Computed values

[r2SCAN+rVV10] cubic ZnS(110) covered by cubic Nb3Pt(110) (remark: this method failed a lab check: work of separation): work of separation = 2.26 J/m²
[r2SCAN+rVV10] C2/c LuNbO4(010) on P21/c TaON(100): work of separation = 2.26 J/m², shortest distance across = 2.09 Å, interface dipole = -0.904 eV
[r2SCAN+rVV10] fcc Cu(111) covered by hexagonal NbSe2(0001): work of separation = 1.51 J/m², shortest distance across = 2.36 Å, contact potential = 0.831 eV
[r2SCAN+rVV10] orthorhombic SrCaSn(100) covered by cubic SrSe(100): work of separation = 0.615 J/m², shortest distance across = 2.87 Å, interface dipole = -0.0621 eV
[r2SCAN+rVV10] hexagonal Dy(0001) covered by rock-salt NbN(100): work of separation = 2.74 J/m², shortest distance across = 2.30 Å, contact potential = -0.188 eV
[r2SCAN+rVV10] cubic BAs(110) covered by face-centered cubic Au(110) (remark: this method failed a lab check: work of separation): work of separation = 1.60 J/m²
[r2SCAN+rVV10] trirutile MgSb2O6(100) covered by hexagonal WN(10-10) (remark: this method failed a lab check: work of separation): work of separation = 2.05 J/m²
[r2SCAN+rVV10] rhombohedral MgB9N(10-11) covered by rutile-type IrO2(101) (remark: this method failed a lab check: work of separation): work of separation = 3.93 J/m²
[r2SCAN+rVV10] trigonal Pd3P2S8(0001) covered by zircon-type HfSiO4(100): work of separation = 0.162 J/m², shortest distance across = 2.82 Å, interface dipole = 1.04 eV
[r2SCAN+rVV10] cubic CoSi2(111) covered by hexagonal close-packed Os(0001): work of separation = 4.61 J/m², shortest distance across = 2.32 Å, contact potential = 0.112 eV
[r2SCAN+rVV10] P4/nmm BiOCl(001) on Fd-3m Ge(100): work of separation = 0.408 J/m², shortest distance across = 2.72 Å, interface dipole = -0.0213 eV
[r2SCAN+rVV10] orthorhombic Na2PtO2(011) covered by cuprite Cu2O(111): work of separation = 1.12 J/m², shortest distance across = 1.92 Å, interface dipole = 2.57 eV
[r2SCAN+rVV10] Fm-3m MgO(100) on P4/nmm LaCuOSe(100): work of separation = 0.776 J/m², shortest distance across = 2.21 Å, interface dipole = -0.220 eV
[r2SCAN+rVV10] Pm-3m BaSnO3(100) on P42/ncm AuBr(001), fit 2: work of separation = 0.302 J/m², shortest distance across = 3.02 Å, interface dipole = -0.598 eV
[r2SCAN+rVV10] In(101) on Ti-ended Ti2AlN(0001) (211 MAX structure): work of separation = 3.00 J/m², work of adhesion (at most twice the metal's surface energy) = 1.03 J/m², contact angle = 0 degrees, spacing = 2.33 Å
[r2SCAN+rVV10] hexagonal CdS(10-10) covered by CdI2-type PdTe2(0001) (remark: this method failed a lab check: work of separation): work of separation = 0.512 J/m²
[r2SCAN+rVV10] HfO2(010) (Pbca) covered by cubic BeSe(110), coincidence cell 3: work of separation = 0.659 J/m², shortest distance across = 1.58 Å, interface dipole = 0.713 eV
[r2SCAN+rVV10] TiO2(110) (P4_2/mnm) covered by cubic RhSi(111) (remark: this method failed a lab check: work of separation): work of separation = 1.05 J/m²
[r2SCAN+rVV10] P63/mmc Mg(0001) on Pm-3m Po(100): work of separation = 1.08 J/m², shortest distance across = 2.93 Å, contact potential = -0.755 eV
[r2SCAN+rVV10] trigonal La2O3(0001) covered by trigonal Mg3Sb2(0001): work of separation = 1.10 J/m², shortest distance across = 2.00 Å, interface dipole = 0.724 eV
[r2SCAN+rVV10] orthorhombic WP2(010) covered by cubic Ir(100), coincidence cell 3: work of separation = 3.80 J/m², shortest distance across = 2.24 Å, contact potential = 0.715 eV
[r2SCAN+rVV10] Cmcm MgTi2O5(110) on P63mc ZnO(10-10): work of separation = 1.81 J/m², shortest distance across = 2.02 Å, interface dipole = -0.0686 eV
[r2SCAN+rVV10] cubic FeCo(110) covered by bcc Cr(110): work of separation = 5.37 J/m², shortest distance across = 2.54 Å, contact potential = 0.0929 eV
[r2SCAN+rVV10] bilayer InSe (remark: this method failed a lab check: work of separation): work of separation = 0.241 J/m²
[r2SCAN+rVV10] orthorhombic AlInN2(110) [wurtzite (10-10)] covered by hexagonal GaN(10-10), coincidence cell 2: work of separation = 3.77 J/m², shortest distance across = 1.92 Å, interface dipole = 0.453 eV
[r2SCAN+rVV10] cubic BP(111)B covered by trigonal Ta2C(0001), coincidence cell 2 (remark: this method failed a lab check: work of separation): work of separation = 4.16 J/m²
[r2SCAN+rVV10] Fm-3m BaTe(100) on Pnma GeS(001): work of separation = 0.345 J/m², shortest distance across = 3.29 Å, interface dipole = -0.407 eV
[r2SCAN+rVV10] tetragonal BaWO4(001) covered by hexagonal Ru(10-10), coincidence cell 2 (remark: this method failed a lab check: work of separation): work of separation = 1.14 J/m²
[r2SCAN+rVV10] body-centered cubic W(110) covered by cubic TiC(100): work of separation = 4.51 J/m², shortest distance across = 2.12 Å, contact potential = -0.406 eV
[r2SCAN+rVV10] cubic SrTiO3(110) covered by rhombohedral BaTiO3(11-20): work of separation = 2.99 J/m², shortest distance across = 2.00 Å, interface dipole = -0.139 eV
[r2SCAN+rVV10] rhombohedral RbPrSe2(10-14) covered by cubic BaF2(110), coincidence cell 2: work of separation = 0.639 J/m², shortest distance across = 2.43 Å, interface dipole = -1.67 eV
[r2SCAN+rVV10] F-43m ZnSe(110) on Pmc21 ScAlN2(010) [wurtzite (10-10)], fit 2: work of separation = 1.09 J/m², shortest distance across = 1.97 Å, interface dipole = 1.91 eV